Simulation summary

Task: estimate the r²SCAN result for SrAlNbO₅ (C2/c).
Answer: ε_s 67.3

Q: What does r²SCAN give for PbFCl-type NdSF?
A: The ε_s is 14.9.

Q: What does r²SCAN and r²SCAN+rVV10 give for UO2F2 (R-3m)?
A: The ε_s is 6.7.

Q: What does r²SCAN and r²SCAN+rVV10 give for HfI₄ (C2/c)?
A: The ε_s is 7.0.

Task: estimate the r²SCAN result for Ba₂Bi₂O₇ (Imma).
Answer: ε_s 18.4

Task: estimate the r²SCAN+rVV10 and HSE06 result for diaboleite (Pb₂Cu(OH)₄Cl₂).
Answer: ε_s 13.3

Task: estimate the r²SCAN result for Ca₃ZnAl₄O₁₀ (Pca2₁).
Answer: ε_s 9.3

Task: estimate the r²SCAN result for CrN2 (P-6m2).
Answer: ε_s 21.0

Q: What does r²SCAN+U and HSE06 give for Ba₃Hf₂MoO₉ (C2/m)?
A: The ε_s is 31.1.

Q: What does r²SCAN give for SrCuScSe₃ (P2₁/m)?
A: The ε_s is 15.9.

Q: What does r²SCAN give for CaAl₉ZrO₁₅(BO₃) (P6₃/m)?
A: The ε_s is 12.5.

Q: What does r²SCAN+U and HSE06 give for NiSb₂O₄ (P4₂/mbc)?
A: The ε_s is 9.5.

Q: What does r²SCAN give for CsLi(NH₂)₂ (P6₂22)?
A: The ε_s is 12.1.

Q: What does r²SCAN give for CaNb₄O₁₁ (P6₃22)?
A: The ε_s is 160.0.

Q: What does r²SCAN and r²SCAN+rVV10 give for Tl₂HgSiSe₄ (I4̄2m)?
A: The ε_s is 24.8.

Q: What does r²SCAN give for Na₂PtS₂ (Cmc2₁)?
A: The ε_s is 10.5.

Q: What does r²SCAN give for Na₂MgSi₅O₁₂ pyroxene?
A: The ε_s is 7.1.

Task: estimate the r²SCAN and HSE06 result for Sc₃IrO₇ (C222₁).
Answer: ε_s 27.1

Task: estimate the r²SCAN result for K₂HAsO₄·6H₂O (Cc).
Answer: ε_s 5.2

Task: estimate the r²SCAN result for cubic BaSnO3 (Pm-3m).
Answer: ε_s 18.3
In experiments on it, the static permittivity is 18 (298 K, at 2.5 MHz).

Task: estimate the r²SCAN and r²SCAN+rVV10 result for Ba₂ErCl₇ (P2₁/c).
Answer: ε_s 8.7

Q: What does r²SCAN give for dolomite-type SrSn(BO₃)₂ (R3̄)?
A: The ε_s is 8.9.

Task: estimate the r²SCAN result for Er₂Si₂O₇ (C2/m).
Answer: ε_s 8.4

Q: What does r²SCAN+rVV10 and HSE06 give for Ba₂BiFeS₅ (Pnma)?
A: The ε_s is 14.3.